## CaMgAg$_{2}$ (space group Fm$\bar{3}$m)
r²SCAN, from the optical spectrum results
Drude plasma frequency: 6.57 eV

## Na2Nb2TeS3 (space group P3m1)
r2SCAN meta-GGA results
volume: 19.6 Å³ per atom

## RaZr4S8 (space group R3m)
r2SCAN meta-GGA results
net magnetization: 0.00 μB/atom

## KSn$_{3}$SbTe$_{5}$ (space group R3m)
r2SCAN meta-GGA results
volume: 34.1 Å³ per atom

## CuGeBO$_{4}$ (space group I$\bar{4}$)
HSE06 hybrid DFT results
calculated bandgap: 2.40 eV

## CaCu$_{4}$Al (space group Cmmm)
r2SCAN meta-GGA results
minimum over directions of the r2SCAN phonon-limited resistivity ρ at room temperature: 6.70 μΩ·cm
maximum-to-minimum directional resistivity ratio from the r²SCAN functional: 1.9
resistivity due to phonon scattering at 77 K, calculated with Ziman's formula: 1.30 μΩ·cm
r2SCAN relative temperature coefficient of the electron-phonon resistivity, d(ln ρ)/dT, at room temperature: 0.365 % per K
Drude mean free time of electrons at room temperature from the r2SCAN functional: 12.5 fs
intraband plasma energy at the r2SCAN level: 6.86 eV

## ordered Ba$_{0.5}$Sr$_{0.5}$Br$_{2}$ (space group Pmc2$_{1}$)
r²SCAN+rVV10 results
calculated minimum direct energy gap: 4.72 eV

## BaPtGa3 (space group I4mm)
r²SCAN+rVV10 results
volume: 21.5 Å³ per atom

## CuFeSe2 (space group I-42d)
r²SCAN+rVV10, averaged at 300 K results
average effective mass of holes: 0.77 m_0

## alpha-TiNI
r²SCAN+rVV10 results
crystal density: 5.02 g/cm3
cohesive energy E$_{c}$: 5.11 eV per atom

## CsAlAs2O7 (space group P21/c), gap: G0W0
the Bethe-Salpeter equation (on r²SCAN's bands) results
BSE binding energy of the lowest singlet exciton: 1.013 eV
splitting between the lowest singlet and the lowest bright exciton: 338 meV
E(first non-dark singlet) − E(S$_{1}$): 125 meV
ΔE$_{ST}$: 358.9 meV

## Ta3SnH2 (space group Ama2)
r2SCAN meta-GGA results
volume: 13.1 Å³ per atom

## albite NaAlSi$_{3}$O$_{8}$
r2SCAN meta-GGA results
remark: without LO-TO splitting
maximum zone-center phonon frequency (no LO-TO splitting): 1167 1/cm

## ErGa$_{3}$ (space group Pm$\bar{3}$m)
DFT (PBE) results
remark: 4f moments left out
net magnetization: 0.00 μB/atom

## Li$_{2}$CdGeO$_{4}$ (space group I$\bar{4}$2m)
r²SCAN, averaged at 300 K results
average effective mass of holes: 2.35 m_0

## CaMgAg (space group Pnma), wavelength: 350, thickness: 10
PBEsol, from the optical spectrum results
Drude plasma frequency: 4.64 eV

## Lu$_{6}$NiCu$_{5}$Si$_{6}$ (space group P$\bar{6}$2m)
r2SCAN meta-GGA results
width of the photon-energy range with indefinite permittivity: 0.00 eV
chroma: 20
lightness in CIE L*a*b* colour space: 79
a* (CIE 1976 L*a*b*): 1
b*: 20
lowest of the three principal plasma energies: 2.22 eV

## Sr$_{3}$AsP (space group R$\bar{3}$)
optB88-vdW results
volume: 35.6 Å³ per atom

## RhTe (space group P63/mmc)
r²SCAN, for the best-conducting or the mean polarisation results
lowest plasmon excitation energy (polarization-averaged or polarized along the best-conducting direction): 6.98 eV

## BaSn$_{3}$ (space group P6$_{3}$/mmc)
DFT (PBEsol) results
net magnetization: 0.00 μB/atom

## Li2SrNb2O7 (space group I4/mmm)
HSE06 hybrid DFT results
calculated minimum direct energy gap: 3.47 eV

## CaGeP$_{2}$S$_{6}$ (space group Pc)
r2SCAN meta-GGA results
E$_{f}$: -0.75 eV per atom

## Ca$_{2}$Pd$_{2}$Cd (space group Immm)
DFT (PBEsol) results
electron–phonon coupling constant times mean square phonon energy: 37 meV²
ω$_{ln}$: 11.5 meV
superconducting thermodynamic critical field B$_{c}$ at T = 0 K: 0 mT

## SrPtSe2 (space group P4/mbm)
r2SCAN meta-GGA results
volume: 23.8 Å³ per atom